Simulation summary

compound  space group  case  functional  remark  result  experiment
trigonal MgZnO2  P3m1  -  DFT (PBE)  -  V/N 12.3 Å³ per atom  -
monoclinic BaHg2Si2S7  Pc  -  DFT (PBEsol)  -  V/N 27.0 Å³ per atom  -
Hg2TiSe4  I-4  -  PET-OMAD-S (machine-learned potential)  -  ΔEf -0.47 eV per atom  -
cubic Mg3ZnO4  Pm-3m  -  DFT (r2SCAN)  -  static εr 12.3  -
GaAlAsBi  I212121  -  DFT (PBEsol)  -  K0 54 GPa  -
rhombohedral Mn2ZrTiO6  R3  -  DFT (PBEsol)  -  length of lattice vector a 5.237 Å; c-axis lattice parameter 14.14 Å; crystallographic density Dx 5.115 g/cc; avg. NN distance rNN 1.984 Å; smallest first-neighbour distance of manganese 2.048 Å; longest center-to-vertex distance in the Mn coordination polyhedron 2.277 Å  -
hexagonal CoPd  P-6m2  -  DFT (PBEsol)  -  V/N 12.8 Å³ per atom  -
monoclinic TaW3Mo2  Cm  -1% uniaxial strain along [010]  DFT (PBEsol)  -  electronic density of states near the Fermi level (within about 0.2 eV) 0.414 states/eV per atom; energy relative to the unstrained structure 1.804 meV/atom; stress along the uniaxial loading direction (positive for tension) -3.439 GPa  -
BaSrSn2Se6  Imm2  -  AM05  -  V/N 29.4 Å³ per atom  -
orthorhombic SZO  Imma  -  HSE06@PBE  -  calculated Eg (direct) 5.574 eV  -
WZ aluminum arsenide  -  -1.5% biaxial strain in the (0001) plane  DFT (PBEsol)  -  energy relative to the unstrained structure 5.411 meV/atom; avg. in-plane stress (+ = tension) -2.524 GPa  -
CdHgSTe  P3m1  +1% uniaxial strain along [0001]  PBE+D3(BJ)  -  calculated E_gap 0.00 eV  -
rhombohedral ScNbC2  R-3m  +1% biaxial strain in the (0001) plane  vdW-DF-C09  -  total density of states (TDOS) at EF 0.160 states/eV per atom; average Fermi velocity 5.263 10⁵ m/s  -
tetragonal TiRh  P4/mmm  +1.2% biaxial strain in the (001) plane  DFT (r2SCAN)  -  ε⊥ (normal to the (001) plane) -1.643 %  -
Ti  Fm-3m  -  DFT (PBE)  -  C44 57.06 GPa  -
SnS2  Fd-3m  -  r2SCAN+rVV10  -  calculated Eg (direct) 1.550 eV  SnS2 (CdI2 type, P-3m1): smallest direct gap = 2.88 eV (single crystal, forbidden direct transitions, optical absorption)
3C-SiC  F-43m  -  DFT (r2SCAN)  -  ΔE relative to R3m 0.13 meV/atom  -
monoclinic ScCrV2O8  C2/m  -  DFT (r2SCAN)  -  maximum site-projected spin moment 2.830 μB  -
trigonal BaAg2O2  P-3m1  -  SevenNet-0 (machine-learned potential)  doubtful: it relaxed to a cell whose proportions differ from the given one's by over 8%  C44 13.37 GPa  -
theta-Al2Cu  I4/mcm  -  DFT-LDA  -  electronic density of states near the Fermi level (within about 0.2 eV) 0.327 states/eV per atom; ΔE relative to C2/m -102.5 meV/atom  -
trigonal InGaN2  P3m1  -  GFN1-xTB (tight binding)  -  V/N 15.0 Å³ per atom  -
RuNb2CN2  C2/m  at 8 GPa  SCAN  -  electronic density of states near the Fermi level (within about 0.4 eV) 0.394 states/eV per atom  -
orthorhombic PdNiBi2  Amm2  -  DFT (PBE)  -  V/N 20.7 Å³ per atom  -
trigonal Na2AgI3  P-3m1  -  DFT (PBEsol)  -  Debye temperature ΘD from the average sound velocity 151.3 K  -
hexagonal TaMoN2  P63/mmc  -  MACE-MPA-0 (machine-learned potential)  -  GH 169.3 GPa; polycrystalline Young's modulus (Hill) 448.1 GPa; C11 662.1 GPa; C12 319.0 GPa; C13 271.5 GPa; C33 761.9 GPa  -
tetragonal Sr2TiMoS6  I4/m  -  DFT-LDA  -  magnetic moment per atom 0.00 Bohr magnetons per atom  -
tetragonal Sr2ZrMnO6  P4/mmm  -  CHGNet 0.3.0 (machine-learned potential)  without LO-TO splitting  highest optical phonon frequency at Γ 620 1/cm  -
hexagonal Na6SbBi  P-6m2  -  DFT-LDA  doubtful: it includes the strain energy of another functional's geometry  ΔEf -0.44 eV per atom  -
HfC  P63/mmc  -  DFT (PBE)  -  V/N 14.9 Å³ per atom  -
orthorhombic Hf2TiNbN4  Cmmm  +1% biaxial strain in the (001) plane  DFT (PBEsol)  -  longest center-to-vertex distance in the N coordination polyhedron 2.268 Å; ε⊥ (normal to the (001) plane) -0.667 %  -
orthorhombic BiSb3SeTe5  Imm2  -0.75% biaxial strain in the (001) plane  PET-OMAD-S (machine-learned potential)  -  energy relative to the unstrained structure 0.843 meV/atom; avg. in-plane stress (+ = tension) -0.600 GPa  -
monoclinic barium dititanate  C2/m  +3% biaxial strain in the (001) plane  SevenNet-0 (machine-learned potential)  -  energy relative to the unstrained structure 15.09 meV/atom; avg. in-plane stress (+ = tension) 6.029 GPa  -